Calculated properties

| crystal | symmetry | method | Wulff shape elongation | ECS flatness | surface area fraction of the dominant form on the equilibrium crystal shape [%] | Wulff-shape surface energy Σγ_hkl A$_{hkl}$/ΣA_hkl [J/m2] | formation energy ΔE$_{f}$ for a 5 nm crystallite [eV per atom] | Wulff shape sphericity Ψ |
|---|---|---|---|---|---|---|---|---|
| orthorhombic La$_{4}$GeTe$_{3}$ | No. 65 | r2SCAN+rVV10 | 1.01 | 1.011 | 66 | 0.66 | -1.504 | 0.81 |